According to r2SCAN with a full core hole, an O atom (neighbours Ga at 1.84 Å (which has 4 O), In at 2.10 Å (6 O), In at 2.17 Å (5 O)) in amorphous indium gallium oxide with an atomic In:Ga ratio of 1:5 (defect-free, quenched sample 5, 1 eV broadening, energy scale calibrated to ZnO's measured peak) (remark: such values missed their lab check; a learned potential made the glass) has an onset of the O K-edge absorption (where the cross-section reaches 0.25 Mb) of 531.78 eV, a centroid of the O K-edge absorption (over 528 to 548 eV) of 538.48 eV, a peak energy of the O K-edge absorption (1st of 4 peaks) of 533.1 eV, a peak energy of the O K-edge absorption (2nd of 4 peaks) of 535.5 eV, a peak energy of the O K-edge absorption (3rd of 4 peaks) of 538.1 eV and a peak energy of the O K-edge absorption (4th of 4 peaks) of 544.1 eV.
At the r2SCAN with a full core hole level, an O atom (neighbours Zn at 1.97 Å (which has 4 O), In at 2.10 Å (5 O), In at 2.13 Å (6 O), Zn at 2.19 Å (5 O)) in a-In–Ga–Zn–O with cation ratio In:Ga:Zn = 2:1:3 (defect-free, quenched sample 6, 1 eV broadening, energy scale calibrated to ZnO's measured peak) (remark: such values missed their lab check; a learned potential made the glass) shows an onset of the O K-edge absorption (where the cross-section reaches 0.25 Mb) of 532.01 eV, a centroid of the O K-edge absorption (over 528 to 548 eV) of 538.26 eV, a peak energy of the O K-edge absorption (1st of 2 peaks) of 534.5 eV and a peak energy of the O K-edge absorption (2nd of 2 peaks) of 545.2 eV.
At the r2SCAN with half a core hole level, an O atom (of a hydroxyl; neighbours In at 2.18 Å (which has 5 O), In at 2.30 Å (5 O), In at 2.35 Å (6 O); H at 0.977 Å; 0.98 Å from the defect) at interstitial H (charge +1; as a hydroxyl; nearest metals In at 2.6 Å, In at 2.6 Å, In at 2.7 Å, Ga at 2.8 Å and Ga at 2.8 Å) in a-InGaZnO$_{4}$ at a low density of 5.53 g/cm³ (1 eV broadening, energy scale calibrated to ZnO's measured peak) (remark: such values missed their lab check; a learned potential made the glass; includes a lasting rearrangement of the glass) shows an onset of the O K-edge absorption (where the cross-section reaches 0.25 Mb) of 533.10 eV, a centroid of the O K-edge absorption (over 528 to 548 eV) of 539.81 eV, a peak energy of the O K-edge absorption (1st of 3 peaks) of 536.3 eV, a peak energy of the O K-edge absorption (2nd of 3 peaks) of 539.2 eV and a peak energy of the O K-edge absorption (3rd of 3 peaks) of 546.3 eV.
At the r2SCAN with half a core hole level, an O atom (neighbours Ga at 1.82 Å (which has 4 O), Ga at 1.84 Å (4 O), Zn at 1.99 Å (4 O)) in amorphous gallium zinc oxide with an atomic Ga:Zn ratio of 5:1 (defect-free, quenched sample 5, 1 eV broadening, energy scale calibrated to ZnO's measured peak) (remark: such values missed their lab check; a learned potential made the glass) shows an onset of the O K-edge absorption (where the cross-section reaches 0.25 Mb) of 533.02 eV, a centroid of the O K-edge absorption (over 528 to 548 eV) of 539.32 eV, a peak energy of the O K-edge absorption (1st of 5 peaks) of 537.0 eV, a peak energy of the O K-edge absorption (2nd of 5 peaks) of 538.7 eV, a peak energy of the O K-edge absorption (3rd of 5 peaks) of 541.5 eV and a peak energy of the O K-edge absorption (4th of 5 peaks) of 544.6 eV.
At the r2SCAN with half a core hole level, an O atom (neighbours Ga at 1.90 Å (which has 4 O), Ga at 1.93 Å (4 O), Ga at 2.21 Å (5 O), In at 2.22 Å (6 O)) in a-In–Ga–Zn–O with cation ratio In:Ga:Zn = 3:2:1 (defect-free, quenched sample 4, 1 eV broadening, energy scale calibrated to ZnO's measured peak) (remark: such values missed their lab check; a learned potential made the glass) shows an onset of the O K-edge absorption (where the cross-section reaches 0.25 Mb) of 532.73 eV, a centroid of the O K-edge absorption (over 528 to 548 eV) of 539.01 eV, a peak energy of the O K-edge absorption (1st of 3 peaks) of 535.4 eV, a peak energy of the O K-edge absorption (2nd of 3 peaks) of 540.8 eV and a peak energy of the O K-edge absorption (3rd of 3 peaks) of 542.6 eV.
According to r2SCAN with a full core hole, an O atom (neighbours Ga at 1.82 Å (which has 4 O), Zn at 1.97 Å (4 O), In at 2.05 Å (5 O)) in a-In–Ga–Zn–O with cation ratio In:Ga:Zn = 1:2:1 (defect-free, quenched sample 6, 1 eV broadening, energy scale calibrated to ZnO's measured peak) (remark: such values missed their lab check; a learned potential made the glass) has an onset of the O K-edge absorption (where the cross-section reaches 0.25 Mb) of 531.72 eV, a centroid of the O K-edge absorption (over 528 to 548 eV) of 538.59 eV, a peak energy of the O K-edge absorption (1st of 2 peaks) of 534.5 eV and a peak energy of the O K-edge absorption (2nd of 2 peaks) of 539.3 eV.
At the r2SCAN with a full core hole level, an O atom (neighbours Zn at 1.99 Å (which has 4 O), Zn at 2.01 Å (4 O), Zn at 2.05 Å (4 O), In at 2.17 Å (5 O); 2.59 Å from the defect) at an O vacancy (charge +2; the missing O was bonded to 1 In and 3 Zn; nearest metals Zn at 1.9 Å, Zn at 2.3 Å, In at 2.3 Å, Zn at 2.6 Å and Zn at 2.9 Å) in amorphous indium zinc oxide with an atomic In:Zn ratio of 1:2 (1 eV broadening, energy scale calibrated to ZnO's measured peak) (remark: such values missed their lab check; a learned potential made the glass) shows an onset of the O K-edge absorption (where the cross-section reaches 0.25 Mb) of 532.06 eV, a centroid of the O K-edge absorption (over 528 to 548 eV) of 538.17 eV, a peak energy of the O K-edge absorption (1st of 2 peaks) of 535.1 eV and a peak energy of the O K-edge absorption (2nd of 2 peaks) of 545.4 eV.
At the r2SCAN with half a core hole level, an O atom (neighbours Ga at 1.83 Å (which has 3 O), Ga at 1.98 Å (5 O), Ga at 2.07 Å (5 O); 2.87 Å from the defect) at an O vacancy (charge 0; the missing O was bonded to 2 Ga and 1 Zn; nearest metals Ga at 1.5 Å, Ga at 1.6 Å, Zn at 1.6 Å, Zn at 3.7 Å and Ga at 3.8 Å) in amorphous gallium zinc oxide with an atomic Ga:Zn ratio of 2:1 (1 eV broadening, energy scale calibrated to ZnO's measured peak) (remark: such values missed their lab check; a learned potential made the glass) shows an onset of the O K-edge absorption (where the cross-section reaches 0.25 Mb) of 531.47 eV, a centroid of the O K-edge absorption (over 528 to 548 eV) of 539.28 eV, a peak energy of the O K-edge absorption (1st of 2 peaks) of 534.4 eV and a peak energy of the O K-edge absorption (2nd of 2 peaks) of 539.5 eV.
According to LAK with a full core hole on r2SCAN geometries, an O atom (neighbours Zn at 2.02 Å (which has 4 O), Zn at 2.02 Å (4 O), In at 2.08 Å (5 O), In at 2.10 Å (5 O); 2.67 Å from the defect) at an O vacancy (charge +2; the missing O was bonded to 4 In; nearest metals In at 2.0 Å, In at 2.3 Å, In at 2.4 Å, In at 2.4 Å and Ga at 3.3 Å) in amorphous In-Ga-Zn oxide (In:Ga:Zn = 3:1:2) (1 eV broadening, energy scale calibrated to ZnO's measured peak) (remark: such values missed their lab check; a learned potential made the glass; includes a lasting rearrangement of the glass) has an onset of the O K-edge absorption (where the cross-section reaches 0.25 Mb) of 530.58 eV, a centroid of the O K-edge absorption (over 528 to 548 eV) of 538.36 eV, a peak energy of the O K-edge absorption (1st of 5 peaks) of 530.9 eV, a peak energy of the O K-edge absorption (2nd of 5 peaks) of 533.8 eV, a peak energy of the O K-edge absorption (3rd of 5 peaks) of 536.1 eV and a peak energy of the O K-edge absorption (4th of 5 peaks) of 537.8 eV.
At the r2SCAN with a full core hole level, an O atom (neighbours Ga at 1.85 Å (which has 5 O), Ga at 1.87 Å (5 O), Ga at 1.99 Å (5 O)) in amorphous In-Ga-Zn oxide (In:Ga:Zn = 1:4:1) (defect-free, quenched sample 5, 1 eV broadening, energy scale calibrated to ZnO's measured peak) (remark: such values missed their lab check; a learned potential made the glass) shows an onset of the O K-edge absorption (where the cross-section reaches 0.25 Mb) of 532.73 eV, a centroid of the O K-edge absorption (over 528 to 548 eV) of 538.81 eV, a peak energy of the O K-edge absorption (1st of 3 peaks) of 534.7 eV, a peak energy of the O K-edge absorption (2nd of 3 peaks) of 538.1 eV and a peak energy of the O K-edge absorption (3rd of 3 peaks) of 540.2 eV.
At the r2SCAN with a full core hole level, an O atom (neighbours Ga at 1.83 Å (which has 5 O), Zn at 1.88 Å (4 O), Zn at 1.94 Å (4 O)) in amorphous gallium zinc oxide with an atomic Ga:Zn ratio of 1:2 (defect-free, quenched sample 6, 1 eV broadening, energy scale calibrated to ZnO's measured peak) (remark: such values missed their lab check; a learned potential made the glass) shows an onset of the O K-edge absorption (where the cross-section reaches 0.25 Mb) of 532.06 eV, a centroid of the O K-edge absorption (over 528 to 548 eV) of 538.84 eV, a peak energy of the O K-edge absorption (1st of 3 peaks) of 533.7 eV, a peak energy of the O K-edge absorption (2nd of 3 peaks) of 537.8 eV and a peak energy of the O K-edge absorption (3rd of 3 peaks) of 544.8 eV.
According to r2SCAN with a full core hole, an O atom (neighbours Ga at 1.87 Å (which has 4 O), Ga at 2.00 Å (5 O), In at 2.11 Å (4 O), In at 2.56 Å (5 O)) in amorphous indium gallium oxide with an atomic In:Ga ratio of 1:1 (defect-free, quenched sample 5, 1 eV broadening, energy scale calibrated to ZnO's measured peak) (remark: such values missed their lab check; a learned potential made the glass) has an onset of the O K-edge absorption (where the cross-section reaches 0.25 Mb) of 531.70 eV, a centroid of the O K-edge absorption (over 528 to 548 eV) of 538.60 eV, a peak energy of the O K-edge absorption (1st of 2 peaks) of 534.3 eV and a peak energy of the O K-edge absorption (2nd of 2 peaks) of 539.0 eV.